Computed values

When a substitutional Cs impurity at the K site (CsK) in K2HfTaO6 in Fm-3m (1 in 8) is calculated with r²SCAN+SOC, the substitution energy is 1.2 eV.
When a substitutional Li impurity at the Na site (Li_Na) in NaVO2F2 in P21 (1 in 4) is calculated with DFT (PBEsol), the substitution energy is -0.1 eV.
When a substitutional Cl impurity at the S site (ClS) (site 1 of 3) in LiBa2AlS4 in P21/m (1 in 16) is calculated with r2SCAN meta-GGA, the substitution energy is 1.0 eV.
When a substitutional Y impurity at the Te site (YTe) in α-TeO2 in P41212 (1 in 8) is calculated with DFT (PBEsol), the substitution energy is -5.6 eV.
When a substitutional Pd impurity at the Pt site (PdPt) in La6Ir2PtNi in R3 (1 in 4) is calculated with r2SCAN meta-GGA, the substitution energy is 0.9 eV.
We ran BLYP on a substitutional Sn impurity at the In site (SnIn) (9-fold site) in CoAuIn3 in P3m1 (1 in 18) (remark: doubtful: it includes the strain energy of another functional's geometry) and found that its substitution energy is 0.3 eV.
We ran HSE06+D3(BJ) on P substituting for Se (next to 3 Zr) in ZrPtSe2Te2 in P3m1 (1 in 8) and found that its substitution energy is 1.3 eV.
We ran DFT (PBEsol) on Cd substituting for Ga (site 1 of 7) in Ga7P3Sb4 in Cm (1 in 21) and found that its substitution energy is 0.7 eV.
We ran PET-OMat-S (machine-learned potential) on a substitutional Li impurity at the Ni site (LiNi) in ZrNi2Si2 in I4/mmm (1 in 10) and found that its substitution energy is 0.8 eV.
We ran r²SCAN+rVV10 on a substitutional Si impurity at the Ga site (SiGa) (site 1 of 2) in AgAuGa2Se4 in I-4 (1 in 10) and found that its substitution energy is 1.8 eV.
When a substitutional Si impurity at the C site (SiC) in LaRu2Zn2C in P4/mmm (1 in 4) is calculated with AM05 (remark: doubtful: it includes the strain energy of another functional's geometry), the substitution energy is 0.0 eV.
We ran HSE06 hybrid DFT on a substitutional Ga impurity at the In site (GaIn) in CuInBrI3 in P1 (1 in 5) (remark: doubtful: it includes the strain energy of another functional's geometry) and found that its substitution energy is 0.0 eV.
We ran DFT (PBEsol) on Al substituting for Ge in Na2In2GeSe6 in Cc (1 in 4) and found that its substitution energy is -0.4 eV.
We ran DFT (PBEsol) on a substitutional Si impurity at the Sb site (SiSb) (site 3 of 3) in Ga4AlAs2Sb3 in Cm (1 in 9) and found that its substitution energy is 0.7 eV.
We ran HSE06 hybrid DFT on a substitutional Y impurity at the Sr site (YSr) in BaSrAg2Te2F2 in P4mm (1 in 4) (remark: doubtful: it includes the strain energy of another functional's geometry) and found that its substitution energy is 1.9 eV.
When Lu substituting for Ru in hcp Ru in P63/mmc (1 in 36) is calculated with AM05 (remark: doubtful: it includes the strain energy of another functional's geometry), the substitution energy is 1.1 eV.